First-principles data

## MgSc2Au (P4/mmm, #123)
MACE-MPA-0 (machine-learned potential) results
B0: 68 GPa